First-principles data

When the reaction [C4H10O3P]H* + Mo(NtBu)2(NMe2)2 → [C4H10O3P]Mo(NtBu)2(NMe2)* + HNMe2 (Mo(NtBu)2(NMe2)2 = bis(tert-butylimido)bis(dimethylamido)molybdenum) at a full inhibitor layer of butylphosphonic acid (bound by BuPO3H2 → PC4H10O3* + ½ H2; 5.4 per nm²), less one molecule per cell, on bare W(110) (1.48 nm² cell, gas at 10 Pa) is calculated with transition-state theory on rev-vdW-DF2//r²SCAN+rVV10 (remark: not checked against measurements; from a constrained structure, not a true saddle; other bonds change too; the reference layer relaxed to a lower form; the top may be a constrained point on the way into the layer; with estimated vibrations), the Arrhenius parameter Ea for the rate constant from the adsorbed state at 250 °C is 0.96 eV, the decadic logarithm of the rate coefficient in s⁻¹ for reaction out of the adsorbed state at 250 °C is 0.0 and the log10 of the probability of reaction per gas-surface collision at 250 °C is -15.0.
When gaseous SiMe(NH2)3 (name: triamino(methyl)silane) is calculated with binary-encounter-Bethe (BEB) theory on Hartree-Fock orbitals with an ωB97M-V threshold (remark: not checked against measurements), the total ionization cross section at an incident electron energy of 70 eV is 13.5 Å², the total ionization cross section at an incident electron energy of 100 eV is 13.2 Å², the total ionization cross section at an incident electron energy of 200 eV is 10.5 Å², the total ionization cross section at an incident electron energy of 500 eV is 6.21 Å² and the total ionization cross section at an incident electron energy of 1000 eV is 3.76 Å².
When the wet-etch step in which aqueous OH⁻ breaks the Ge-Si bond of Ge(OSiH₃)₂(SiH₃)-SiH₃ (cluster model for SiGe with native oxide on top) (extra explicit waters: 3, etchant: 1 M, mechanism: associative) is calculated with LC-ωPBE-D3(BJ)/SMD//B3LYP-D4 (remark: this method missed its lab check; the change with temperature is unreliable; rough, as its top isn't a saddle; ωB97M-V's barriers for Ge and SiGe are far above those from measured etch rates), the log10(k_Eyring/s⁻¹) per bond at 80 °C with 1 mol/L etchant is -1.3.
When the antipolar Pbca phase of Hf₀.₅Zr₀.₅O₂ with 6.25% Ti substitution on the cation sublattice (Hf₁₅Zr₁₅Ti₂O₆₄ SQS supercell, one configuration, matched to the polar phase's (111) plane at -3% biaxial strain, own lowest-energy orientation) is calculated with DFT (LDA) (remark: not checked against measurements), the shortest edge length of the pseudo-cubic unit cell is 4.909 Å, the intermediate axis length of the pseudocubic unit cell is 4.944 Å and the longest pseudocubic axis is 5.120 Å.
We ran DFT (r2SCAN) on an In atom (bonded to 4 O; to 5 O without the defect; 2.22 Å from the defect) at an O vacancy holding one H (charge +1; as H on metal; the missing O was bonded to 1 In, 1 Ga and 2 Zn; nearest metals Ga at 1.9 Å, In at 2.2 Å, Zn at 2.3 Å, Zn at 2.5 Å and Zn at 3.6 Å) in a-InGaZnO₄ (cooling rate 270 K/ps) (remark: not checked against measurements; a learned potential made the glass; includes a lasting rearrangement of the glass; without the cell's charged background, about 0.2 eV higher per unit of positive charge; with the core hole its sign may differ) and found that its initial-state In 1s core-level binding energy shift relative to the In average in the defect-free film is 0.58 eV and its In 1s binding energy shift in the initial-state approximation, relative to the same atom without the defect is 0.43 eV.
When the H₂_ad → 2 H_ad step on the Si-terminated PtSi(011) slab (bulk cell with b < a < c) is calculated with harmonic transition-state theory on optB88-vdW//rev-vdW-DF2 (remark: the same calculation in rev-vdW-DF2 missed its lab check on barriers), the log10(kf/s⁻¹) at 200 °C is 5.3, the log10(kf/s⁻¹) at 300 °C is 6.1, the log10(kf/s⁻¹) at 400 °C is 6.6, the 300 °C reverse rate constant per site at unit coverages, log10(k/s⁻¹) is -1.0 and the reactive sticking coefficient at 300 °C (log10) is -5.5.
When gaseous SnMe3(OH) (name: hydroxotrimethyltin) is calculated with ωB97M-V//ωB97X-D3(BJ), the positive-ion energy change on relaxing from the neutral's geometry is -0.78 eV.
We ran ωB97M-V//r²SCAN+rVV10 with a CCSD(T) cluster correction on the etch step (*Si)3SiH + HF(g) + NH3(g) → (*Si)3SiF + H2(g) + NH3(g) (HF replacing H, with NH3 as the proton's relay) on Si(111), with one H on each top Si atom (1.15 nm² cell) (remark: r2SCAN+rVV10 missed its lab check on barriers) and found that its barrier height measured from the adsorbed state is 0.93 eV, its energy of the TS referenced to the separated reactants is 0.19 eV and its reverse reaction barrier with the products still adsorbed is 1.32 eV.